DFT results

* isolated Cr adatom at the A-type step (square microfacet) of Ir(111): transition-state theory on r2SCAN+rVV10 (remark: this method missed its lab check on barriers; only a scale, as the barrier is under 3 kT) per-path rate constant for adatom hopping on the terrace at 400 °C 1.9e+11 s⁻¹
* reaction Ir(CH₂CHCH₂)* → Ir(CH₂CHCH)* + H* on Si-terminated IrSi(011) (axes b < a < c) precovered with 2.5 Cl per nm², surface cell area 1.57 nm²: rev-vdW-DF2 (remark: this method puts whole depositions too far uphill) energy of reaction with all species adsorbed separately 0.57 eV
* CCCHCHCC* fragmentation step giving CHCHCC* + C2* on a Ti₅Si₃(0001) slab with an Si/Ti mixed termination: r2SCAN+rVV10//rev-vdW-DF2 (remark: the same calculation in rev-vdW-DF2 missed its lab check; run without spin, with rev-vdW-DF2's change with spin added; the program warned about an electronic state) transition-state energy relative to the adsorbed reactant 1.16 eV
* W(110)/m-HfO₂(010)/W(110) MIM structure with 5.6 added oxygen atoms per nm², O vacancy (3.9 Å into the monoclinic HfO2(010) from the electrode's outer plane; nearest its centre are O at 2.0 Å, O at 2.2 Å and Hf at 2.2 Å) in a stack: PBEsol on r2SCAN geometries (remark: atoms' shifts narrowly missed their lab check; one small model of the interface; includes a wider rearrangement of the stack) initial-state O 1s binding energy shift due to the defect, for a single atom 2.0 Å from the defect centre 0.08 eV, initial-state O 1s binding energy shift due to the defect, for a single atom 2.2 Å from the defect centre -0.31 eV, change in Hf 4f binding energy on introducing the defect (initial-state model, single atom, lower in value of 2 kinds of site 2.2 Å from the defect centre) -0.08 eV, defect-induced initial-state Hf 4f binding-energy shift for one atom 2.2 Å from the defect center (higher-valued of 2 site types at that distance) -0.01 eV, initial-state O 1s binding energy shift due to the defect, for a single atom 2.4 Å from the defect centre 0.03 eV, initial-state O 1s binding energy shift due to the defect, for a single atom 2.5 Å from the defect centre -1.14 eV